DFT results

When the product complex of the gas-phase protolysis Ta((CH3)3CN)(N(CH3)2)3 + (CH3)2NNH2 → Ta(CH3N(CH3)NH)((CH3)3CN)(N(CH3)2)2 + HN(CH3)2 (2S+1 = 1) is calculated with ωB97X-D3(BJ), the relative entropy at 298 K and 1 bar (vs. separated reactants) is -198.9 J/(mol K) and the Hirshfeld charge of the first reactant fragment is 0.07 e.
When the band of the bend of OH bonded to Si (the lower in wavenumber of 2 such; 2 modes per cell) at the reacting site after the step O-H* + SiMe3(OMe) → O-SiMe2(OMe)* + CH4 on amorphous SiO2 with 4.1 OH/nm² (1.5 nm² surface cell) is calculated with rev-vdW-DF2 (remark: such values missed their lab check in r2SCAN+rVV10; one small patch, and a learned potential made the glass; the product may have lower forms), the mean harmonic wavenumber weighted by IR intensity is 1086 1/cm.